Q: What does r2SCAN give for an In atom (bonded to 6 O; 3.04 Å from the defect) at interstitial H (charge +1; as a hydroxyl; nearest metals In at 2.6 Å, In at 2.6 Å, Ga at 2.6 Å, Ga at 2.7 Å and In at 3.0 Å) in amorphous oxide with a metal composition of In:Ga:Zn = 3:2:1 (remark: such values missed their lab check, which had only other elements; a learned potential made the glass)?
A: The ¹¹⁵In nuclear quadrupole coupling constant (C_Q) is 89 MHz and the η_Q is 0.65.